Task: estimate the r2SCAN-D4//ωB97X-D3(BJ) result for the electron-attachment-induced fragmentation of vapor-phase IrCl(NH2) into Ir(NH2)⁻ and neutral Cl (remark: not checked against measurements; a ground state's spin is unsure).
Answer: thermochemical threshold energy at 0 K 3.14 eV

Task: estimate the HSE06 on r2SCAN geometries result for an O atom (bonded to 3 Ga; 3.88 Å from the defect) (the higher in coupling of 2 such) at interstitial H (charge +1; as a hydroxyl; nearest metals In at 2.4 Å, Ga at 2.5 Å, Ga at 2.6 Å, Ga at 2.8 Å and Ga at 3.0 Å) in amorphous 1:4:1 indium-gallium-zinc oxide (remark: such values missed their lab check; a learned potential made the glass).
Answer: quadrupole coupling C_Q of ¹⁷O 5.20 MHz

Task: estimate the r2SCAN+rVV10 result for the reaction N(surface) + 3/2 Cl2(g) → 3 Cl(surface) + 1/2 N2(g) on initially bare TiN(111), ending in Ti, after replacing 6.5 N per nm² by 3 Cl each (0.93 nm² cell) (remark: not checked against measurements; a rebuilt layer, which a real surface needn't reach; r2SCAN+rVV10's magnetism here may be an artefact; the slab may be too thin).
Answer: mean reaction energy (from zero up to this coverage) -4.75 eV

Q: What does B2GP-PLYP-D3(BJ)//ωB97X-D3(BJ) give for the gas-phase dissociative electron attachment e⁻ + Al(tBu)2 → Al(tBu) + tBu⁻ (remark: not checked against measurements)?
A: The thermochemical threshold energy at 0 K is 1.47 eV.

Q: What does r2SCAN+rVV10//rev-vdW-DF2 give for O2* dissociation into 2 O* on the Si-terminated (112) surface of tetragonal WSi2 (remark: the same calculation in rev-vdW-DF2 missed its lab check; it probably has a faster way to split; no saddle, as the path falls straight to the products; a reactant or product has no intact minimum)?
A: The energy of the proposed path's top relative to the gas-phase reactant is -2.86 eV.

Q: What does LAK on r2SCAN geometries give for an In atom (with a share of the trapped electrons; neighbours O at 2.12, 2.16, 2.33 and 2.39 Å; nearest metal Ga at 2.64 Å; 2.3 Å from the defect) at an O vacancy holding one H (charge -1; as H on metal; the missing O was bonded to 2 In and 2 Zn; nearest metals Zn at 2.0 Å, In at 2.3 Å, In at 2.4 Å, Ga at 2.5 Å and Zn at 2.6 Å) in amorphous 3:1:1 indium-gallium-zinc oxide (remark: such values missed their lab check, which had only other elements; a learned potential made the glass; it may ionize in a larger cell; metals trap two of the electrons, and in HSE06 such forms are almost never as stable as charge +1; the sign means little, as η is near 1)?
A: The quadrupole coupling C_Q of ¹¹⁵In is 296 MHz and the field-gradient asymmetry η is 0.98.

Q: What does rev-vdW-DF2 on r2SCAN+rVV10 geometries give for a free-standing h-BN monolayer with one HF molecule on it and a four-atom pore (one N and its three neighbours removed) whose 6 edge atoms are replaced by O (remark: r2SCAN+rVV10 missed its lab check on the few such cases measured; partly strain, at r2SCAN+rVV10's lattice constant)?
A: The energy relative to the free gas (at the transition state for passing through) is 0.22 eV and the barrier to pass through the sheet from its physisorption well is 0.63 eV.

Q: What does RPBE give for N occupying an interstitial site at the (101) twin boundary of C54-structured TiSi2 (solute loading 1.24 atoms nm⁻², a the shortest axis, c the longest) (remark: not checked against measurements)?
A: The segregation energy from the same sort of site in bulk TiSi2 (negative if bound) (most stable site) is -0.38 eV.

Q: What does HSE06 on r2SCAN geometries give for an O atom (bonded to 2 In and 1 Ga; 3.14 Å from the defect) at interstitial H (charge -1; as H on metal; nearest metals In at 1.8 Å, Zn at 1.9 Å, In at 2.3 Å, Ga at 2.5 Å and Zn at 3.4 Å) in amorphous 5:1:3 indium-gallium-zinc oxide (remark: such values missed their lab check; a learned potential made the glass; usually not the lowest form at this charge)?
A: The quadrupole coupling C_Q of ¹⁷O is 5.76 MHz.

Q: What does r2SCAN meta-GGA give for the 96 O atoms in InGaZnO4 (amorphous, quench rate = 270 K/ps) (quenched sample no. 4, free of defects) (remark: not checked against measurements; a learned potential made the glass)?
A: The mean initial-state O 1s binding-energy shift (of the 4 bonded to 2 In and 1 Zn, relative to the mean of all) is -0.47 eV, the mean initial-state O 1s binding-energy shift (of the 10 bonded to 2 In and 2 Zn, relative to the mean of all) is -0.13 eV, the mean initial-state O 1s binding-energy shift (of the 4 bonded to 3 In and 1 Ga, relative to the mean of all) is 0.22 eV, the mean initial-state O 1s binding-energy shift (of the 6 bonded to 3 In and 1 Zn, relative to the mean of all) is -0.11 eV, the mean initial-state O 1s binding-energy shift (of the 9 bonded to 1 In and 2 Ga, relative to the mean of all) is 0.16 eV and the mean initial-state O 1s binding-energy shift (of the 6 bonded to 1 In, 2 Ga and 1 Zn, relative to the mean of all) is 0.26 eV.

Q: What does HSE06 hybrid DFT give for Ru_S point defect in suspended monolayer 2H-WS2?
A: The most stable charge with Fermi level in mid gap is 0.00 e, the highest stable charge is 1 e and the lowest stable charge is -1 e.

Task: estimate the r2SCAN + T-matrix and Boltzmann transport result for an Al interstitial defect (Al_i) in diamond (carbon) (q = -1, without phonon-carrier scattering) (remark: this method missed its lab check on dopants that give free carriers).
Answer: threshold defect concentration (lowering the lattice thermal conductivity at 300 K by 10%) 1e+18 cm⁻³ and threshold defect concentration (lowering the lattice thermal conductivity at 300 K by 50%) 1.4e+19 cm⁻³

Q: What does RPBE ΔSCF on r2SCAN+rVV10 geometries give for a C atom (in C6H18N3Ti; bonded to 3 H and N; one of 6 alike) of the adsorbed product of the step Ti(NMe2)4 → Ti(NMe2)3* + NMe2* on Mo(110) with half a monolayer of O adsorbed at three-fold hollows in a (2×1) pattern (areal coverage of 0.89 per square nanometer) (remark: not checked against measurements; the product may have lower forms)?
A: The core-level C 1s binding-energy shift (relative to C bonded to 3 H and N in gaseous Ti(NMe2)4, after adding the adsorbate-free surface's work function) is -0.52 eV.

Task: estimate the scalar-relativistic Hartree-Fock result for an isolated system of one neutral silver atom and one neutral osmium atom (energies in the center-of-mass system, collision at zero impact parameter, lowest state found) (remark: not checked against measurements).
Answer: distance of closest approach (at 300 eV) 0.971 Å, distance of closest approach (at 1000 eV) 0.737 Å and distance of closest approach (at 3000 eV) 0.542 Å

Q: What does ωB97X-D3(BJ) give for gaseous NH3⁺ (doublet, cation of: ammonia)?
A: The N-H distance (center to ligand) is 1.025 Å and the H-N-H angle is 120 degrees.

Q: What does r2SCAN meta-GGA give for a substitutional Si impurity at the Sn site (Si_Sn) in rutile stannic oxide (P42/mnm, tetragonal) (charge 0, atom: O with 1 Si at 1.88 Å and 2 Sn at 2.11 Å, 1.9 Å from the defect)?
A: The Bader charge of O (ground state) is -1.38 e and the change in the Bader charge of O (from the perfect crystal) is -0.09 e.

Task: estimate the B3LYP-D4/C-PCM result for the second intermediate minimum along the reaction coordinate for Si–N scission by H2SO4 in the water-solvated silicon nitride model cluster Si(NHSiH3)3-NH2 (3 further explicit waters, etchant at 1 mol/L, its parts already together, associative path; at this point: adduct).
Answer: Si-N distance (bond to the leaving group) 1.976 Å, Si-O distance (new bond) 1.813 Å and angle between the new bond and the bond to the leaving group 173 degrees

Q: What does B3LYP-D4/C-PCM with 12 explicit outer waters give for aqueous [Pb(C3H4N2)(H2O)3]²⁺ (seesaw, singlet, ligand bound by 1 ring N, protonated at ring N; ligand, in any protonation state: imidazole)?
A: The mean bond length from Pb to the ligand's ring N is 2.427 Å, the mean bond length from Pb to water is 2.530 Å, the number of hydrogen bonds donated to the outer waters is 7 and the number of hydrogen bonds accepted from the outer waters is 1.

Task: estimate the scalar-relativistic ωB97M-V result for an isolated pair of neutral I and Tl atoms (lowest electronic state found, relative to the separate atoms) (remark: not checked against measurements).
Answer: interaction energy (0.9 Å apart) 588.6 eV, interaction energy (1 Å apart) 373.4 eV and interaction energy (1.1 Å apart) 239.0 eV

Task: estimate the RPBE result for one Mo adatom on O/W(110) (θ_O = 0.5 ML, 2×1 order, O in threefold hollows) (remark: the same calculation in r2SCAN+rVV10 missed its lab check on metal adatoms; the adatom is metastable, as it's lower once it enters or rearranges the surface).
Answer: adsorption energy from the free atom (negative if bound) -3.391 eV

Task: estimate the ωB97M-V//r2SCAN+rVV10 result for the reaction O-H* + AlBr3 → O-AlBr2* + HBr (first ligand exchange) on hydroxylated α-Al2O3(0001) surface (15.3 bridging OH nm⁻²) (surface cell area 1.37 nm²) (remark: r2SCAN+rVV10 missed its lab check on barriers).
Answer: activation barrier (from the adsorbed state) 1.26 eV, transition-state energy (relative to the separated reactants) -1.75 eV, reverse barrier (from the adsorbed products) 0.37 eV and overall barrier (largest rise from any state to a later one, desorption included) 1.37 eV

Q: What does ωB97X-D3(BJ) give for the MoOCl3 + SiH4 → MoO(SiH3)Cl2 + HCl silylation transition state in the gas phase (doublet PES)?
A: The H-Cl distance (forming bond) is 1.45 Å and the H-Cl Mayer bond order (forming bond) is 0.57.

Task: estimate the r2SCAN-D4//ωB97X-D3(BJ) result for the gas-phase addition of NH3 to MoOCl4 to form Mo(NH2)(OH)Cl4 (remark: not checked against measurements).
Answer: activation enthalpy at 298 K (from separated reactants, singlet path) 130.9 kJ/mol

Task: estimate the r2SCAN+rVV10//rev-vdW-DF2 result for an adlayer of (CH3)3CN on Si-terminated Mo3Si(110) (2.03 nm² cell) (remark: not checked against measurements).
Answer: mean formation energy per adsorbate (0.5 per nm², against CH4(g), NH3(g) and H2(g)) 2.21 eV, mean formation energy per adsorbate (1.0 per nm², against CH4(g), NH3(g) and H2(g)) 2.19 eV, mean formation energy per adsorbate (1.5 per nm², against CH4(g), NH3(g) and H2(g)) 2.19 eV, mean formation energy per adsorbate (2.0 per nm², against CH4(g), NH3(g) and H2(g)) 2.21 eV, mean formation energy per adsorbate (2.5 per nm², against CH4(g), NH3(g) and H2(g)) 2.31 eV and mean formation energy per adsorbate (3.0 per nm², against CH4(g), NH3(g) and H2(g)) 2.39 eV